Calculations on hexagonal Cu2Cd [P6_3/mmc, #194] (uniaxial strain ε = -1% along [11-20]) with PET-OMat-S (machine-learned potential) yield an energy relative to the unstrained cell of 0.356 meV/atom and a uniaxial stress, positive in tension of -0.787 GPa.